First-principles data

HSE06 run on ordered Al₁.₅Ga₀.₅Te₅ (Cm, #8) (remark: doubtful: it includes the strain energy of another functional's geometry) finished: E_mix (ref. Ga₂Te₅ and Al₂Te₅, both Cmc21) = 0.044 meV per atom
HSE03 run on lutetium lead chloride (Lu₂PbCl₂) (R3̄m, #166), isolated sheet, 1 layer thick finished: conduction band minimum below the vacuum level = 3.21 eV
r²SCAN run on LaYCu4Si4 (Cmmm) finished: average distance d_avg from La to the 16 nearest atoms = 3.162 Å
TPSS run on intermetallic NbV₃Au₂ (Amm2, #38) finished: calculated energy gap = 0.00 eV
PET-MAD-S 1.6 (machine-learned potential) run on ordered InSbSe₀.₅Te₂.₅ (Cm, #8), neutral Te-site vacancy (site 3 of 5), 30-atom supercell, elemental reference states (remark: doubtful: it includes the strain energy of another functional's geometry) finished: formation enthalpy = 1.50 eV
SG4 run on thallium cadmium bromide (TlCdBr₃) (Pnma, #62), (001)-oriented surface, 7.6-Å-thick slab (remark: doubtful: it includes the strain energy of another functional's geometry) finished: γ_surf = 0.05 J/m^2
r²SCAN run on Cd₅ZnSeTe₅ (Cm, #8), neutral interstitial Cu, supercell of 36 atoms finished: maximum change in position of a host atom = 0.153 Å
r²SCAN run on AgCd2AlS4 (Ama2) finished: E_f = -0.79 eV per atom